Simulation summary

Compound, Space group, Case, Theory, Remark, Result, observed
AuBi2S3F, P21/m, fixed AgBi2S3F cell, r²SCAN, -, computed E_g 0.4 eV, -
Ca3Au2Hg2Sb4, P-3m1, -, MACE-MPA-0 (machine-learned potential), -, atomic volume 28 Å3/atom, -
Zr2TiS2Se4, P3m1, -, r²SCAN, doubtful: it includes the strain energy of another functional's geometry, enthalpy of formation -1.5 eV per atom, -
Al3Y3AgCuCd, P-6, -, r²SCAN, -, D_calc 5.558 g/cm³; mean NN distance 2.780 angstrom; lattice parameter a 7.252 angstrom; lattice parameter c 4.143 angstrom; average of the 9 shortest interatomic distances from the Cd site 3.008 angstrom, -
YGaN2, P-3m1, -, HSE, -, photon energy at which the absorption coefficient reaches 10 μm⁻¹ 2.467 eV; R at 589 nm 27.35 %; real part of the complex refractive index at 589 nm 3.163; optical constant k at λ = 589 nm 0.291; real part of the complex refractive index at 193 nm 2.548; optical constant k at λ = 193 nm 1.556, -
TlAuS2, Cmcm, -, r²SCAN, -, atomic volume 29 Å3/atom, -
C6H4BrNO, P21, at 2 GPa, r2SCAN+D4, -, electron band mass 4.86 m_0, -
Fe5Hg, Cmmm, -, HSE, -, atomic volume 14 Å3/atom, -
SrTa7O9, P4/mmm, -, MACE-MPA-0 (machine-learned potential), -, lowest Γ-point phonon frequency excluding acoustic modes (imaginary reported as negative) -51.11 cm⁻¹, -
UPt4B, P6/mmm, "biaxial ε_∥ = +1%, (11-20) plane", r²SCAN, doubtful, atomic volume 17 Å3/atom, -
ZnIn4P4Se, R3m, +2.4% biaxial strain in the (0001) plane, HSE, -, out-of-plane strain ε_⊥ for the (0001) orientation -1.334 %, -
ordered AuBr0.5I0.5, -, two-dimensional (2D) nanosheet, HSEsol, doubtful, E_vac − E_CBM 5.0 eV, -
Cu2TeSe6, P-31m, -, AM05, doubtful, electronic DOS in a window of about ±0.2 eV centered on the Fermi energy 0.583 states/eV per atom, -
Lu2InGa2N5, I4mm, -, r²SCAN, -, atomic volume 12 Å3/atom, -
hcp Zn, P63/mmc, -, LDA, -, electronic DOS in a window of about ±0.2 eV centered on the Fermi energy 0.183 states/eV per atom; avg. Fermi velocity v_F 14.50 10⁵ m/s, -
Ta2Cr3Cu, R-3m, -, r²SCAN, -, electronic DOS in a window of about ±0.2 eV centered on the Fermi energy 0.920 states/eV per atom, -
WRu3FeSi5, P4mm, -, vdW-DF-cx, doubtful: it includes the strain energy of another functional's geometry, enthalpy of formation -0.4 eV per atom, -
AuInSnTe4, I-4, fixed AgInSnTe4 cell, HSE, -, computed direct band gap 0.931 eV; directional harmonic mean hole mass ⟨1/m_h*⟩⁻¹ 0.191 m_0, -
ZnAsP, P3m1, -, GGA-PBEsol, -, atomic volume 17 Å3/atom, -
Li6Ba4TaNbN8, C2, -, r²SCAN, -, median of the energy distribution of optical transitions 6.154 eV, -
BaTl2O4, Cmcm, +1.5% uniaxial strain along [001], GGA-PBEsol, -, computed E_g 0.0 eV, -
Ru2Cu3, R-3m, -, GGA-PBEsol, -, lowest Γ-point phonon frequency excluding acoustic modes (imaginary reported as negative) 72.16 cm⁻¹, -
V5In, Cmmm, -, N12, -, atomic volume 14 Å3/atom, -
FeI3, R-3, -, rVV10, -, net magnetization 0.2 μB/atom, -
Nb2MoIr, Fm-3m, -, PET-OMat-S (machine-learned potential), -, bulk modulus K 229 GPa, -
KGeP, R3m, -, GGA-PBEsol, -, directional harmonic mean hole mass ⟨1/m_h*⟩⁻¹ 0.334 m_0; G_VRH 27.02 GPa; Hill-averaged Young's modulus 66.00 GPa; elastic stiffness c11 89.16 GPa; elastic stiffness c12 22.53 GPa, -
Ti5Te4, I4/m, uniaxial strain ∥ [110]: -3%, GAM, "doubtful: the average over energy may be far from the value at the Fermi level itself, and can even change the other way", electronic DOS in a window of about ±0.2 eV centered on the Fermi energy 0.794 states/eV per atom, -
Sr3MgFe2O9, P-3m1, "biaxial ε_∥ = -1.5%, (0001) plane", GGA-PBEsol, -, largest local spin magnetic moment μ_spin 2.216 Bohr magnetons; E_strain 5.424 meV/atom; mean in-plane stress σ_∥ (positive = tensile) -4.956 GPa, -
ZrNiSn, Cmcm, -, r2SCAN+D3(BJ), -, enthalpy of formation -0.4 eV per atom, -
As4S3Te3, -, "sheet, +3% biaxial strain in its plane", GGA-PBEsol, doubtful, valence band maximum below the vacuum level 6.1 eV, -
MgLa2FeSe6, R-3, -, GGA-PBEsol, -, atomic volume 22 Å3/atom, -
AlAsO4, C2221, -, LDA, -, enthalpy of formation -2.2 eV per atom, AlAsO4 (P3121): formation enthalpy = -1431.1 kJ/mol (298.15 K)